Computed values

According to r2SCAN+rVV10, a hydroxylated tetragonal SrTiO3(001) surface with SrO termination in reconstructed form, carrying OH that bridge two Sr and lattice OH, after 5.0 HCl per nm² have adsorbed (surface unit cell of 1.21 nm²) (remark: a rebuilt layer, which a real surface needn't reach) has a shift of the vacuum level from the unmodified surface (against the potential deep in the slab) of 1.51 eV.